First-principles data

Formula & Symmetry & System & Theory & Remark & Result \\
\hline
beta-Si3N4 & P63/m & Si on N's site next to a vacancy of N, on the N site with 3 Si neighbours at a mean 1.73 Å and the N site with 3 Si neighbours at a mean 1.74 Å, net spin 0 μB at charge +2 and 1 μB at charge +1, in a metastable form at charge +2 & DD-r2SCAN & such barriers missed their lab check, and real ones can be far lower & hole capture barrier from Marcus theory (initial charge state +1) 0.16 eV \\
silicon (Si) & - & sulfur substitutional next to a lattice vacancy, spin magnetic moments of 1 and 0 μB in charge states +1 and 0, respectively & DFT-HSE06 & the spin is unsure; other motions may carry the capture; the carrier moves to other atoms on the way, and a lower barrier may exist; such barriers missed their lab check, and real ones can be far lower & hole capture barrier from Marcus theory (initial charge state 0) 0.07 eV \\
monoclinic hafnia & P2$_{1}$/c & nitrogen dopant on an oxygen site next to hydrogen at an interstitial site, O site, CN = 3 (Hf), d$_{avg}$ = 2.08 Å, M = 1 μB (q = +3), 0 μB (q = +2), metastable at q = +2 & DFT-HSE06 & one charge is never the lowest (negative U); it has rearranged away from the named sites; the pair isn't bound at some charges; the host also self-traps holes; such barriers missed their lab check, and real ones can be far lower & hole capture barrier from Marcus theory (initial charge state +2) 0.03 eV \\
wurtzite GaN & P63mc & B on Ga's site next to a vacancy of Ga, net spin 1 μB at charge +2 and 0 μB at charge +1, in a metastable form at charge +1 & DD-r2SCAN & the same atoms are lower as another defect; the spin is unsure; may be a broken-symmetry spin state; such barriers missed their lab check, and real ones can be far lower & ΔE$_{b}$ for e⁻ capture (Marcus), initial charge state +2 1.73 eV; classical hole capture barrier at charge +1 from the configuration coordinate diagram 0.01 eV; hole capture barrier from Marcus theory (initial charge state +1) 0.01 eV \\
quartz (silica) & P3$_{2}$21 & arsenic dopant on a silicon site, spin magnetic moments of 0 and 1 μB in charge states +1 and 0, respectively & DFT-r2SCAN & one charge is never the lowest (negative U); other motions may carry the capture; such barriers missed their lab check, and real ones can be far lower & ΔE$_{b}$ for e⁻ capture (Marcus), initial charge state +1 0.05 eV \\
4H-silicon carbide & - & fluorine dopant on a carbon site, k-type C site, M = 0 μB (q = +3), M = 1 μB (q = +2), metastable structure at q = +3 & DD-r2SCAN & one charge is never the lowest (negative U); other motions may carry the capture; such barriers missed their lab check, and real ones can be far lower & ΔE$_{b}$ for e⁻ capture (Marcus), initial charge state +3 0.98 eV \\
A-type lanthana & - & manganese dopant on a lanthanum site, total spin moment of 3 μB in the +1 charge state and 4 μB in the 0 charge state, with a metastable structure in the 0 charge state & DD-r2SCAN & one charge is never the lowest (negative U); the host also self-traps holes; such barriers missed their lab check, and real ones can be far lower & hole capture barrier from Marcus theory (initial charge state 0) 0.03 eV \\